r2SCAN on r2SCAN+rVV10 geometries predicts that the reaction Si-O + HCl → Si-Cl + H-O of one molecule with one Si-O bond in phosphosilicate glass (PSG) with P:Si = 1:8 (Si32P4O74 model) (a single typical 1.62 Å bond between the attacked Si (bound to 4 O) and the leaving O (bound to 2 Si, bond angle 141°)) (remark: the same calculation in r2SCAN+rVV10 missed its lab check on reaction energies; the glass is a bond-switching model; other bonds change too) has a reaction energy ΔE referenced to the isolated molecule and the bare glass, negative if favorable of 1.32 eV.

r2SCAN+rVV10 gives the reaction [C2H6N]* + MoCl5 → Cl* + [C2H6N]MoCl4* at a full inhibitor layer of (dimethylamino)trimethylsilane (bound by SiMe3(NMe2) → SiC3H9* + C2H6N*; 0.8 per nm²) on pristine amorphous HfO2 (1.19 nm² supercell) (remark: not checked against measurements; one patch of a glass that a learned potential made) an adsorbed-product state energy with respect to the isolated reactants of -3.27 eV and a net reaction energy with reactants and products at infinite separation of -1.18 eV.

rev-vdW-DF2//r2SCAN+rVV10 gives the reaction [C2H3O2]* + HfCp2Cl2 → Cl* + [C2H3O2]Hf(C5H5)2Cl* (HfCp2Cl2 = dichlorobis(cyclopentadienyl)hafnium) at a full inhibitor layer of acetic acid (bound by AcOH → C2H3O2* + ½ H2; 7.6 per nm²), less one molecule per cell, on clean ruthenium (0001) surface (1.57 nm² supercell) (remark: not checked against measurements) an adsorbed-product state energy with respect to the isolated reactants of -0.61 eV.

r2SCAN+rVV10 gives the reaction N-H* + Mo(NtBu)2(NMe2)2 → N-Mo(NtBu)2(NMe2)* + HNMe2 (Mo(NtBu)2(NMe2)2 = bis(tert-butylimido)bis(dimethylamido)molybdenum) at a full inhibitor layer of acetic acid (bound by AcOH + NH2* → C2H3O2* + NH3; 4.3 per nm²) on amorphous Si3N4 with 4.3 NH2 and 4.3 NH per nm² (1.16 nm² cell) (remark: not checked against measurements; its edge-sharing tetrahedra may be unusually reactive; one patch of a glass that a learned potential made; the slab has a lower form) an adsorbed-product state energy with respect to the isolated reactants of 0.91 eV and a net reaction energy with reactants and products at infinite separation of 0.27 eV.

r2SCAN+rVV10 predicts that the reaction MoF6 → MoF5* + F* (dissociative adsorption) on bare Ir(111) (1.02 nm² cell) (remark: not checked against measurements; other bonds change too) has a reaction energy relative to the separated reactants of -0.76 eV.

r2SCAN+rVV10//rev-vdW-DF2 predicts that the surface reaction CH3C(N)(O)N_ads → CH3C(O)N_ads + N_ads on single-crystal Cu(111) (remark: not checked against measurements) has a ΔE_rxn (species adsorbed separately) of -1.26 eV.

RPBE//rev-vdW-DF2 gives the reaction TiI4* + SiH3* → TiI3* + SiH3I* on Si-terminated C54-TiSi2(111) (remark: this method puts whole depositions too far uphill; a pose with a barely broken bond is lower) a ΔE_rxn (species adsorbed separately) of -0.14 eV.

r2SCAN+rVV10 predicts that the etch step F2(g) → F (on a further Si and a further Si) + F (on the site's neighbour Si), with the surface's Si-Si parted (the first reaction of F2 near the Si-Si back bond of (*Si)2(*SiF)SiF; biaxially strained by +2%) on Si(100)-2×1 with the dangling bond of every dimer atom saturated by one F (1.23 nm² surface cell) (remark: not checked against measurements) has a reaction energy from separated reactants to product of -6.01 eV.